First-principles data

[PBE+D3(BJ)] Si, two-dimensional structure: work function = 4.59 eV
[GW (G0W0 from PBE)] ordered SnSe0.5Te0.5 (R-3m) (remark: doubtful: the gap is so narrow that the bands may be crossed or inverted): calculated smallest direct gap = 0.152 eV
[DFT-HSE06] In2VCS (P-6m2): net moment = 0.20 μB per atom
[vdW-DF] CoAuSi4 (R-3m), +0.8% biaxial strain in the (10-10) plane: density of states within about 0.2 eV of the Fermi level = 0.354 states/eV per atom
[SevenNet-l3i5 (machine-learned potential)] Zr2Al (I4/mcm), -1% biaxial strain in the (001) plane: energy relative to the unstrained cell = 1.551 meV/atom, mean in-plane stress, positive in tension = -1.175 GPa
[DFT-PBEsol] AlB2-type TiB2, -3% biaxial strain in the (11-20) plane: calculated band gap = 0.00 eV [lab value: unstrained TiB2 (P6/mmm): band gap = 0 eV (a metal, no gap)]
[GW (G0W0 from PBE)] zinc-blende GeC (F-43m): calculated smallest direct gap = 4.407 eV
[HSE06@PBE] ordered AlAs0.5Sb0.5 (R3m), -1% biaxial strain in the (11-20) plane: calculated smallest direct gap = 0.943 eV
[GLLB-SC] Li8PbO6 (R-3), +4.5% shear strain between [1-100] and [0001]: mean electron mass = 0.86 electron masses
[PBE+D3(BJ)] Bi2Te3, two-dimensional structure, +2% biaxial strain in its plane (remark: without LO-TO splitting): top optical phonon = 145 cm⁻¹
[GFN1-xTB (tight binding)] GaAl5P3As3 (P3m1), -2% biaxial strain in the (0001) plane: volume = 21.1 Å³ per atom
[PBE0@PBE] InAlO3 (Cm), -1% biaxial strain in the (001) plane: calculated band gap = 4.32 eV
[r2SCAN+rVV10] DySnPBr (R3m): mean Fermi velocity = 1.339 10⁵ m/s, largest spin moment on one atom = 4.350 μB
[HSE06@PBE] 19H-SiC (P3m1), +1% biaxial strain in the (10-10) plane: calculated band gap = 2.77 eV [lab value: unstrained SiC (6H, P63mc): band gap = 3.03 eV (300 K)]
[GFN1-xTB (tight binding)] ordered Ga0.75Al0.25N (P3m1), +2% uniaxial strain along [0001], other dimensions held: energy relative to the unstrained cell = 3.057 meV/atom, uniaxial stress, positive in tension = 3.766 GPa
[DFT-r2SCAN] tetragonal MoB: density of states within about 0.2 eV of the Fermi level = 0.312 states/eV per atom